Crystal & Functional & Remark & Ti-C distance in the transition state (breaking bond) [Å] & Magnitude of the transition state's imaginary frequency (rigid slab) [cm-1] & Net Bader charge on the adsorbate in the transition state [e] & Zero-point correction to the forward barrier [eV] \\
\hline
reaction TiCpCl* → TiCl* + (Cp)* on Si-terminated C54-TiSi2(111) & rev-vdW-DF2 & the saddle is mainly another motion than the bond's breaking & 2.34 & 50 & 0.25 & -0.07 \\
reaction TiCpNCl2* → TiNCl2* + (Cp)* on N/Ti-terminated TiN(100) & rev-vdW-DF2 & - & 2.52 & 61 & -1.20 & -0.08 \\
reaction Ti(cyclo[CCHCHCHCH])Cl3* → TiCl3* + cyclo[CCHCHCHCH]* on Al-terminated γ-TiAl(110) & rev-vdW-DF2 & - & 3.36 & 12 & -2.47 & -0.03 \\